Calculated properties

monoclinic TiTaSi<sub>4</sub> (space group C2, #5), Al replacing Si (AlSi) (site 1 of 4), 1 in 20 / PW91 (remark: doubtful: it includes the strain energy of another functional's geometry) / substitution energy: -0.4 eV
CoNi3Si8 (space group Cmmm), Mn substituting for Ni (site 1 of 2), 1 in 6 / GGA-PBE (remark: doubtful: it includes the strain energy of another functional's geometry) / substitution energy: 0.4 eV
tetragonal Fe<sub>6</sub>Al<sub>2</sub>C (space group P4/mmm, #123), Co replacing Fe (CoFe) (14-fold site), 1 in 24 / GGA-PBEsol / substitution energy: -0.2 eV
rhombohedral ordered PbS<sub>0.5</sub>Se<sub>0.5</sub> (space group R-3m, #166), Te replacing Se (TeSe), 1 in 7 / GGA-PBE / substitution energy: 0.5 eV
δ-titanium nitride, P replacing N (PN), 1 in 16 / GGA-PBEsol / substitution energy: 4.3 eV
hexagonal SnSSe (space group P6<sub>3</sub>mc, #186), As replacing Se (AsSe), under +0.75% of biaxial strain in the (0001) plane (on the ordered crystal's own axes), 1 in 8 / LDA (remark: doubtful: it includes the strain energy of another functional's geometry) / substitution energy: 1.7 eV
tetragonal PtCuAl<sub>4</sub> (space group I422, #97), Fe replacing Al (FeAl), 1 in 16 / MACE-MPA-0 (machine-learned potential) / substitution energy: 1.0 eV
orthorhombic ThOs2B2 (space group Fddd, no. 70), barium at the thorium position, sublattice concentration 1/6 / r2SCAN+D3(BJ)-ATM (remark: doubtful: it includes the strain energy of another functional's geometry) / substitution energy: 2.0 eV
rhombohedral ordered Sn<sub>0.125</sub>Si<sub>0.375</sub>Ge<sub>0.5</sub> (space group R3m, #160), Ga replacing Si (GaSi) (site 1 of 3), 1 in 12 / GGA-PBE / substitution energy: -0.2 eV
Fe7Co (space group Im-3m), Pt substituting for Co, 1 in 4 / PET-OMat-S (machine-learned potential) / substitution energy: -0.2 eV
CuPt-ordered In2PAs (space group R3m), Si substituting for In (next to 3 As and 1 P), 1 in 14 / GGA-PBE (remark: doubtful) / substitution energy: 0.5 eV
Bi<sub>2</sub>InSbS<sub>2</sub>Te<sub>4</sub>, Pb replacing Bi (PbBi) (site 2 of 2) in a sheet, 1 in 4 / GGA-PBEsol / substitution energy: 0.5 eV
tetragonal Mo<sub>3</sub>B<sub>2</sub> (space group P4/mbm, #127), C replacing B (CB), 1 in 12 / PET-OMat-S (machine-learned potential) / substitution energy: 1.8 eV
rhombohedral ordered Ga<sub>0.5</sub>In<sub>0.5</sub>As<sub>0.5</sub>Sb<sub>0.5</sub> (space group R3m, #160), Se replacing As (SeAs), 1 in 7 / GGA-PBE (remark: doubtful) / substitution energy: -0.1 eV
Cu3Au-type HfRh<sub>3</sub>, Zr replacing Hf (ZrHf), 1 in 8 / MACE-MPA-0 (machine-learned potential) / substitution energy: 0.3 eV
trigonal InGa<sub>2</sub>PAs<sub>2</sub> (space group P3m1, #156), Zn replacing In (ZnIn), 1 in 4 / rSCAN (remark: doubtful: it includes the strain energy of another functional's geometry) / substitution energy: 0.2 eV
HfZrTi2Se8 (space group Pmm2), Al substituting for Ti (site 1 of 2), 1 in 4 / SevenNet-0 (machine-learned potential) (remark: doubtful: it relaxed to a cell whose proportions differ from the given one's by over 8%) / substitution energy: 1.3 eV
hexagonal ordered Ba<sub>1.5</sub>Sr<sub>0.5</sub>H<sub>3</sub>NSe<sub>6</sub> (space group P-6, #174), S replacing Se (SSe) (2-fold site), 1 in 12 / PW91 (remark: doubtful: it includes the strain energy of another functional's geometry) / substitution energy: -0.2 eV
Mg3ZnO4 (space group Pmm2), N substituting for O (site 4 of 4), 1 in 16 / SCAN (remark: doubtful: it includes the strain energy of another functional's geometry) / substitution energy: 5.5 eV
orthorhombic Al<sub>2</sub>GaBNP<sub>3</sub> (space group Amm2, #38), O replacing N (ON), 1 in 4 / MACE-MPA-0 (machine-learned potential) / substitution energy: -2.7 eV
trigonal ZnS (zinc sulfide) (space group P3m1, #156), Se replacing S (SeS), 1 in 18 / SevenNet-0 (machine-learned potential) / substitution energy: 0.2 eV
monoclinic ordered W<sub>0.5</sub>Mo<sub>0.5</sub>STe (space group Cm, #8), Sb replacing Mo (SbMo), 1 in 6 / PET-OMat-S+D3(BJ) (machine-learned potential) / substitution energy: 3.9 eV
trigonal GaAs (gallium arsenide) (space group P3m1, #156), C replacing As (CAs), 1 in 18 / SevenNet-0 (machine-learned potential) / substitution energy: 2.9 eV
rhombohedral ordered Cd<sub>0.5</sub>Hg<sub>0.5</sub>S<sub>0.5</sub>Se<sub>0.5</sub> (space group R3m, #160), Zn replacing Cd (ZnCd), 1 in 7 / GGA-PBEsol / substitution energy: -0.3 eV